DFT results

At the HSE level, a pair made of a F dopant on an O site and a Ga vacancy (F_O–V_Ga) in β-gallium sesquioxide (lowest-energy structure taken separately for each charge) (remark: not checked against measurements) shows a relaxation volume (charge -2, Fermi level at the valence band top) of -0.3 Å³, a relaxation volume (charge -2, Fermi level at the conduction band bottom) of -15.2 Å³, a slope of the formation energy with tensile biaxial strain in the (001) plane (charge -2, Fermi level at the valence band top) of 162 meV/% and a slope of the formation energy with tensile strain under uniaxial stress along [100] (charge -2, Fermi level at the valence band top) of -58 meV/%. According to DD-r2SCAN, a pair made of an Al dopant on a Si site and an O vacancy (Al_Si–V_O) in low quartz (silicon(IV) oxide) (lowest-energy structure taken separately for each charge) (remark: not checked against measurements) has a relaxation volume (charge -1, Fermi level at the valence band top) of 4.5 Å³, a relaxation volume (charge -1, Fermi level at the conduction band bottom) of -16.1 Å³, a slope of the formation energy with tensile biaxial strain in the (001) plane (charge -1, Fermi level at the valence band top) of -29 meV/%, a slope of the formation energy with tensile strain under uniaxial stress along [100] (charge -1, Fermi level at the valence band top, minimum over orientations) of -26 meV/% and a slope of the formation energy with tensile strain under uniaxial stress along [100] (charge -1, Fermi level at the valence band top, maximum over orientations) of -3 meV/%.